First-principles data

orthorhombic CaTiO3 (Pnma)
functional: HSE06, on the structure from r2SCANh, of the electrons alone, at long wavelengths
HSE06 refractive index: 2.244
optical birefringence from the HSE06 hybrid functional: 0.008
experiment: refractive index = 2.4 (single crystal, at 589 nm), size of the birefringence = 0.002 (perovskite, orthorhombic, single crystal, at 589 nm)